With SevenNet-0 (machine-learned potential), we obtain for PbGeCO (#156) an E_form of 0.3 eV atom⁻¹.
Calculations on cubic InP (#216) (+1.6% uniaxial strain along [001]) with GFN1-xTB (tight binding) yield an E_strain of 1.018 meV per atom and a longitudinal stress in uniaxial tension (+) or compression (−) of 0.790 GPa.